Calculated properties

At the r2SCAN+rVV10 level, LuNaSe2 (R-3m, no. 166) shows a volume of 24.1 A^3/atom. According to DFT-PBE, Sn3Zr2Sc3B (P63/mcm, no. 193) has a volume of 21.0 A^3/atom. According to r2SCAN+U, MnCa2TeO6 (Fm-3m, no. 225) has a volume of 12.5 A^3/atom. At the DFT-r2SCAN level, VCuKO4 (I-4, no. 82) shows a volume of 15.6 A^3/atom.